Calculated properties

1. beta-zinc diphosphide [#14], Bi substitutional on Zn (site 1 of 2), substituted fraction x = 1/16: r²SCAN substitution energy 3.79 eV
2. IrBiSe [P213], Pb substituting for Bi, 1 in 8: MACE-MPA-0 (machine-learned potential) substitution energy 0.46 eV
3. CaPtGeSi2 [I4mm], As substituting for Ge, 1 in 9: PET-OMAD-S (machine-learned potential) substitution energy 0.02 eV
4. Ba2Ir2BSn2 [C2/m], Ru substituting for Ir, 1 in 8: GGA-PBEsol substitution energy 0.71 eV
5. CuCo2MnN [#10], Ag substitutional on Cu, substituted fraction x = 1/6: GGA-PBEsol substitution energy 0.21 eV
6. Al3Pt2 [#164], Na substitutional on Al (6-fold site), substituted fraction x = 1/18: AM05 (remark: doubtful: it includes the strain energy of another functional's geometry) substitution energy 2.38 eV
7. NiPtZr2Ge4 [#6], Ga substitutional on Ge (next to 2 Ni and 1 Pt), substituted fraction x = 1/16: GGA-PBEsol substitution energy -0.10 eV
8. NiLaSiN [#129], O substitutional on N, substituted fraction x = 1/8: SCAN+rVV10 (remark: doubtful: it includes the strain energy of another functional's geometry) substitution energy -2.67 eV
9. ordered Hf0.25Zr0.75SSe [#143], P substitutional on S (next to 1 Hf and 2 Zr), substituted fraction x = 1/12: LDA (remark: doubtful: it includes the strain energy of another functional's geometry) substitution energy 2.30 eV
10. ordered Hf0.5Zr0.5NbSi [#107], Bi substitutional on Si (next to 4 Hf, 4 Nb and 1 Zr), substituted fraction x = 1/10: MACE-MPA-0 (machine-learned potential) substitution energy 2.08 eV
11. tungstenite (tungsten disulfide) [#194], Te substitutional on W, substituted fraction x = 1/8: r²SCAN+rVV10 substitution energy 6.46 eV
12. 1T-zirconium ditelluride [#164], vanadium substitutional on Zr, substituted fraction x = 1/9: r²SCAN+rVV10 (remark: doubtful: it includes the strain energy of another functional's geometry) substitution energy 2.08 eV
13. Fe8Ti3Sc [#160], Cu substitutional on Fe (site 1 of 4), substituted fraction x = 1/24: PET-OMat-S (machine-learned potential) substitution energy 0.55 eV
14. Co2Al5 [P63/mmc], Ru substituting for Co (12-fold site), 1 in 8: r²SCAN substitution energy -0.63 eV
15. InGa2Al5P8 [Pm], B substituting for Al (site 3 of 5), 1 in 10: AM05 (remark: doubtful: it includes the strain energy of another functional's geometry) substitution energy 1.56 eV
16. pentaniobium trisilicide [#69], Ta substitutional on Nb (11-fold site), substituted fraction x = 1/20: GGA-PBEsol substitution energy 0.12 eV
17. In3AlSb4 [Cm], Bi substituting for Sb (site 6 of 8), 1 in 16: GGA-PBEsol (remark: doubtful: it relaxed to a cell whose proportions differ from the given one's by over 8%) substitution energy 0.33 eV
18. stannite-type SnHgCu2Te4, Si substitutional on Cu, substituted fraction x = 1/8: r²SCAN+rVV10+SOC (remark: doubtful: it includes the strain energy of another functional's geometry) substitution energy 2.49 eV
19. monazite-type bismuth phosphate, As substitutional on P, substituted fraction x = 1/4: r²SCAN (remark: doubtful) substitution energy 4.03 eV
20. IrMoSi [#62], Al substitutional on Si, substituted fraction x = 1/8: GGA-PBEsol substitution energy 1.03 eV
21. Ta4Cr3 [Cmmm], W substituting for Ta (15-fold site), 1 in 16: r²SCAN+SOC (remark: doubtful: it includes the strain energy of another functional's geometry) substitution energy 0.45 eV
22. ordered In0.5Ga0.5BP2 [#38], Hf substitutional on In, substituted fraction x = 1/4: r²SCAN+SOC (remark: doubtful: it includes the strain energy of another functional's geometry) substitution energy -0.27 eV
23. Al2GaN2As [#156], Cd substitutional on Al (site 3 of 4), substituted fraction x = 1/16: rMS-RPBEl (remark: doubtful: it includes the strain energy of another functional's geometry) substitution energy 2.02 eV
24. SnY5S4 [#87], Br substitutional on S, substituted fraction x = 1/12: optB88-vdW (remark: doubtful: it includes the strain energy of another functional's geometry) substitution energy 1.83 eV